Within DFT-r2SCAN, orthorhombic Ta2NbAu6Ga3 (Cmmm) is found to have a ρ of 14.95 g/cm^3, a mean nearest-neighbour distance of 2.843 Å, a cell parameter a of 4.200 Å, a lattice parameter b of 12.59 Å, a c-axis lattice parameter of 7.755 Å and an average distance d_avg from Nb to the 12 nearest atoms of 2.910 Å.
Within DFT-r2SCAN, trigonal LaZrCo2Si2 (P-3m1) (-3% equibiaxial strain in (0001), other strain components zero) is found to have a theoretical VBM–CBM gap of 0.0 eV.
tetragonal Ga2AlP2Sb (I-4m2) was studied in DFT-r2SCAN, where its me* equals 0.14 m0.
Within DFT-PBEsol, hexagonal VTaCN (P-6m2) is found to have an elastic stiffness constant C13 of 108.7 GPa, an elastic stiffness constant C33 of 670.9 GPa, an elastic stiffness constant C44 of 126.0 GPa, a directionally averaged bare plasma frequency of 5.366 eV, an intraband plasma energy for polarisation parallel to the basal plane of 4.496 eV and a ħω_p,c of 6.779 eV.
Sr3S2Te (P-3m1) was studied in DFT-PBEsol, where its Debye temperature from elastic constants equals 280.8 K.
tetragonal TiNbMoGa (P4mm) was studied in r2SCAN+rVV10, where its density of states within about 0.2 eV of the Fermi energy equals 0.398 states/eV per atom and its avg. Fermi velocity vF equals 3.242 10⁵ m/s.
rhombohedral Sr2AuAs (R-3m) was studied in M06-SX, where its theoretical lowest direct bandgap equals 0.978 eV and its mh* (harmonic average over directions) equals 0.313 m0.
Zr2Ga (I4/mcm) was studied in HISS+SOC, where its theoretical VBM–CBM gap equals 0.0 eV. Experimentally, it has a band gap of 0 eV (C16, a metal, no gap).
tetragonal LaRuSi3 (I4mm) was studied in HSE12s (remark: without LO-TO splitting), where its maximum zone-center phonon frequency (no LO-TO splitting) equals 392 cm⁻¹.
Al5B2P2Sb5 (R3m) (on the lattice of Al5B2P2As5) was studied in DFT-HSE06, where its theoretical VBM–CBM gap equals 0.0 eV.
RbNaSb2S4 (C2) was studied in MS2 (remark: doubtful: it includes the strain energy of another functional's geometry), where its formation energy from the elements equals -0.7 eV per atom.
Within PET-OMat-S (machine-learned potential), SrCr2C2 (I4/mmm) (-1% biaxial strain in the (001) plane) is found to have a min. optical phonon freq. at Γ (imag. as negative) of 60.83 cm⁻¹.